crystal & symmetry & method & effective mass of electrons [mₑ] \\
\hline
MgCr2O4 & I41/amd & r2SCAN & 0.93 \\